Computed values

formula, space group, system, measured, functional, remark, result
Au4Al5Ga3, "P-43m, no. 215", -, -, DFT-PBE, -, formation energy -0.35 eV/atom
Hg2SeTe, "P3m1, no. 156", -, -, DFT-PBE, without LO-TO splitting, highest zone-center phonon 148 cm-1
Mg5Zn2O7, "I4/mmm, no. 139", -2.4% uniaxial strain along [001], -, rigid-ion Morse (force field), -, "energy relative to the unstrained cell 4.632 meV/atom; uniaxial stress, positive in tension -6.883 GPa"
Co3NiGeSi3, "Pm, no. 6", -, -, revTPSS, doubtful: it includes the strain energy of another functional's geometry, formation energy -0.52 eV/atom
zirconium tetraiodide, "P2/c, no. 13", "+2.4% uniaxial strain along [100], other dimensions held", -, DFT-HSE06, -, calculated smallest direct gap 2.660 eV
PdAu6AgIn2, P3m1, at 4 GPa, -, DFT-PBE, -, volume 19.9 Å³/atom
Hg3Sn2Se2Te3, I4mm, at 2 GPa, -, DFT-r2SCAN, -, density of states within about 0.2 eV of the Fermi level 0.328 states/eV per atom
CsCl-type lead selenide, -, -, -, DFT-r2SCAN, -, mean Fermi velocity 4.536 10⁵ m/s
Al3P2As, "Imm2, no. 44", "-2.25% uniaxial strain along [001], other dimensions held", -, DFT-PBEsol, -, mean distance to the nearest neighbour 2.364 Å; shortest distance from P to its first shell of neighbours 2.352 Å; longest distance from P to its first shell of neighbours 2.361 Å
MgMn5S3Se3, P3m1, -3% biaxial strain in the (10-10) plane, -, DFT-PBE, -, volume 23.7 Å³/atom
sulfur diiodide, "P4_2/mnm, no. 136", on the lattice of SeI2, -, rev-vdW-DF2, -, calculated smallest direct gap 0.805 eV
InGaO3, "R-3, no. 148", -0.5% uniaxial strain along [1-100], "unstrained InGaO3 (β-Ga2O3 type, C2/m): band gap 3.3 eV (approximate)", DFT-PBE, -, calculated band gap 1.71 eV
Nb4CrCN4, R3m, -, -, DFT-PBEsol, -, magnetic moment 0.23 μB/atom
Rb2TeCl3Br3, "R3m, no. 160", -, -, PET-OMAD-S+D3(BJ) (machine-learned potential), -, volume 29.7 Å³/atom
SnGe3Se4, "Pm, no. 6", -1.5% biaxial strain in the (001) plane, -, DFT (LDA), doubtful: the gap is so narrow that the bands may be inverted, hole mass (harmonic mean over directions) 0.332 m_e
NbPF, "P-6m2, no. 187", -, -, DFT-r2SCAN, -, density of states within about 0.2 eV of the Fermi level 0.404 states/eV per atom
PtSiCSn, "P3m1, no. 156", at 6 GPa, -, DFT-PBE, -, lattice constant a 3.242 Å; lattice constant c 13.96 Å; density 9.252 g/cm³; mean distance to the nearest neighbour 2.127 Å; shortest distance from Sn to its first shell of neighbours 2.091 Å; longest distance from Sn to its first shell of neighbours 2.734 Å
AuCuCd4Sn4, "C2, no. 5", -, -, DFT-PBE, -, density 8.134 g/cm³; mean distance to the nearest neighbour 2.758 Å; lattice constant a 6.363 Å; lattice constant b 11.94 Å; lattice constant c 6.371 Å; β of the conventional cell 91.41 °
NaInH4, "R-3m, no. 166", -, -, DFT-PBEsol, -, density 3.515 g/cm³; mean distance to the nearest neighbour 2.040 Å; lattice constant a 3.819 Å; lattice constant c 15.92 Å; mean distance from the H site to its first shell of neighbours 2.344 Å
rutile SnO2, P42/mnm, +1.5% uniaxial strain along [001], -, DFT-PBEsol, -, lowest optical phonon at the zone centre (negative if imaginary) 106.7 cm⁻¹
Hf3Zr2C5, R-3m, +2% uniaxial strain along [0001], -, SCAN, -, density of states within about 0.2 eV of the Fermi level 0.130 states/eV per atom
Ba2Zr2Ti3O12, R-3, "+4.5% uniaxial strain along [11-20], other dimensions held", -, rigid-ion Morse (force field), -, "energy relative to the unstrained cell 15.29 meV/atom; uniaxial stress, positive in tension 6.625 GPa"
Zr5CoGa3, "P6_3/mcm, no. 193", -, -, DFT-PBE, -, volume 19.1 Å³/atom
GeBiSb3S7, "P3m1, no. 156", -, -, rev-vdW-DF2, -, hole mass (harmonic mean over directions) 0.372 m_e